Computed values

Calculations on tetragonal As<sub>4</sub>CdSi<sub>2</sub>Zn [I-4] (calculated at 300 K) with DFT-r2SCAN yield a lattice thermal conductivity within one 100 nm grain (a) of 4.8 W/(m K), a lattice thermal conductivity within one 100 nm grain (b) of 4.8 W/(m K) and a lattice thermal conductivity within one 100 nm grain (c) of 3.4 W/(m K).